Computed values

[MACE-MPA-0 (machine-learned potential)] Fe2Co2PtNi [Amm2], (010) surface, 7.3 Å film: surface energy = 2.24 J m⁻²
[DFT (r2SCAN)] tetragonal Ge₃Si₂Sn [#119], neutral antisite Sn on the Ge sublattice (next to 2 Si and 2 Sn), in-plane strain: +1% biaxial, plane: (001), cell size: 54 atoms, μi = μi(pure element): E_f = 0.38 eV
[DFT-PBEsol] trigonal AsIn₃PSb (112̄0) surface [#156], d_slab = 4.3 Å: average nearest-neighbor distance ⟨dNN⟩ = 2.572 Å, vertical distance between the film's topmost and bottommost nuclei = 3.199 Å, minimum distance between any two atoms = 2.487 Å
[DFT (r2SCAN)] orthorhombic Al₄AuCu (110) surface [#67], d_slab = 4.4 Å: WF = 4.66 eV
[DFT-PBEsol] anatase titanium dioxide [#141], Ta-for-Ti substitution, 1 in every 10 substituted: substitutional energy = 0.70 eV
[DFT-PBE] TaNbCN [R3m], (11-20) surface, 6.3 Å film: WF = 3.96 eV
[HSE06@PBE] trigonal GeSi (112̄0) surface [#156], 7.9 Å layer with hydrogen surface passivation: EA = 3.17 eV
[DFT (LDA)] monoclinic Cr₃STi₃ [#8]: minimum distance between any two atoms = 2.194 Å